Task: estimate the rev-vdW-DF2 result for the band of the wag of SH2 bonded to Zn (mixed with the rock of SH2 bonded to Zn; the 2nd highest in wavenumber of 3 such; one mode per cell) at the reacting site after the step S-H* + MoO2Cl2 → S-MoO2Cl* + HCl on zinc-blende ZnS(110), with one H2S for each top Zn, a third of them split into SH and H (1.2 nm² cell) (remark: the product may have lower forms).
Answer: harmonic vibrational frequency 553 1/cm

Task: estimate the rev-vdW-DF2 result for the band of the rock of GeH3 bonded to Ge (mixed with the motion of the slab's own bonds; one mode per cell) at the reacting site after the step Ge2H6(g) → Ge2H5* + H* (at two bonded surface atoms (bare Si and bare Si)) on otherwise H-passivated (110) surface of Si (cell area 1.3 nm²) (remark: the product may have lower forms).
Answer: harmonic vibrational frequency 437 1/cm

Q: What does PBEsol at r2SCAN's lattice give for Al(Si)-V(N) in β-trisilicon tetranitride (charge -1, Cs symmetry, local vibrational mode: the 2nd highest of 2, mostly of atoms other than the defect's Al, in a phonon gap) (remark: its lab check passed, but had no case like this)?
A: The harmonic frequency is 819 1/cm.

Q: What does r²SCAN give for P(Si)-V(Si) in 3C-carborundum in F4̄3m (3C polytype, charge -1, Cs symmetry, local vibrational mode: the 3rd highest of 3, mostly of atoms other than the defect's P, in a phonon gap) (remark: its lab check passed, but had no case like this)?
A: The harmonic frequency is 719 1/cm and the harmonic vibrational frequency with carbon-13 substituted for carbon-12 at a neighbouring site 1.85 Å from the defect's phosphorus atom is 702 1/cm.

Task: estimate the r2SCAN+rVV10 result for the band of the symmetric C-H stretch of CH2 bonded to C and Zn (one mode per cell) at the reacting site after the step ZnEt2 → ZnEt* + Et* on pristine Ru(0001) slab (cell area 1.0 nm²) (remark: such values missed their lab check in r2SCAN+rVV10; the product may have lower forms).
Answer: harmonic vibrational frequency 3011 1/cm, anharmonic wavenumber estimated from a Morse potential 2879 1/cm and harmonic vibrational frequency upon H-to-D isotopic substitution 2186 1/cm

Q: What does RPBE give for N on S's site next to Ti on Mo's site in 2H-MoS2 in P63/mmc (2H polytype, at the measured lattice, charge -1, Cs symmetry, local vibrational mode: the highest of 5)?
A: The harmonic frequency is 604 1/cm.

Task: estimate the r2SCAN+rVV10 result for the band of the rock of CH3 bonded to C (mixed with the C-C stretch of CH3 bonded to C; 2 modes per cell) at the reacting site after the step O-H* + Ru(EtCp)2 → O-Ru(EtCp)* + EtCpH on hydroxylated α-Al₂O₃(0001) surface with 15.3 bridging OH groups per nm² (cell area 1.4 nm²) (remark: such values missed their lab check in r2SCAN+rVV10; the product may have lower forms).
Answer: intensity-weighted average harmonic wavenumber 1083 1/cm and harmonic vibrational frequency upon H-to-D isotopic substitution 889 1/cm

Task: estimate the r²SCAN result for V(Ge)-Hᵢ in α-quartz germanium(IV) oxide (charge 0, C1 symmetry, local vibrational mode: the 3rd highest of 4, in a phonon gap) (remark: its lab check passed, but had no case like this; may lie within the host's longitudinal optical band).
Answer: harmonic frequency 633 1/cm

Q: What does PBEsol give for the band of the symmetric C-H stretch of CH3 bonded to C (one mode per cell) at the reacting site before the step O-Ru(EtCp)* + N2H4 → O-Ru(NHNH2)* + EtCpH (earlier: Ru(EtCp)(dmpd) binds at O-H and loses dmpd as Hdmpd; dmpd = 2,4-dimethylpentadienyl) on hydroxylated α-cristobalite SiO₂(101) (single silanols, 4.9 OH/nm²) (cell area 1.6 nm²) (remark: such values missed their lab check in r2SCAN+rVV10; another conformer than in r2SCAN+rVV10)?
A: The harmonic vibrational frequency is 2952 1/cm.

Task: estimate the r²SCAN result for Y(La)-Hᵢ in hexagonal lanthanum sesquioxide (charge -1, Cs symmetry, local vibrational mode: the 4th highest of 4, mostly of atoms other than the defect's H) (remark: its lab check passed, but had no case like this; may lie within the host's longitudinal optical band).
Answer: harmonic frequency 562 1/cm

Task: estimate the r²SCAN result for Ga on As's site next to N on As's site in zinc-blende GaAs in F-43m (charge -2, Cs symmetry, local vibrational mode: the 2nd highest of 3).
Answer: harmonic frequency 451 1/cm, vibrational wavenumber in the harmonic approximation using a cell with 64 sites and a single k point 443 1/cm and harmonic vibrational frequency with the defect's ¹⁴N replaced by ¹⁵N 437 1/cm

Task: estimate the rev-vdW-DF2 result for the band of the skeletal bend at N bonded to two C and two Mo (mixed with the symmetric Mo-N stretch of N bonded to two C and two Mo; rock of CH3 bonded to N; the higher in wavenumber of 2 such; one mode per cell) at the reacting site after the step SiMe3(NMe2) → SiMe3* + NMe2* on (2×1)-O on Mo(110), 0.5 ML, threefold hollow adsorption (cell area 1.1 nm²) (remark: such values missed their lab check in r2SCAN+rVV10; the product may have lower forms).
Answer: harmonic vibrational frequency 523 1/cm